## ordered Cs$_{0.5}$Rb$_{0.5}$F$_{2}$ (Cmmm, No. 65)
RPA@r²SCAN results
excess enthalpy over a mechanical mixture of I4/mmm CsF$_{2}$ and I4/mmm RbF$_{2}$: -19.85 meV/atom

## ordered Cs$_{0.25}$Rb$_{0.75}$F$_{2}$ (Immm, No. 71)
r²SCAN+SOC results
excess enthalpy over a mechanical mixture of I4/mmm CsF$_{2}$ and I4/mmm RbF$_{2}$: 4.972 meV/atom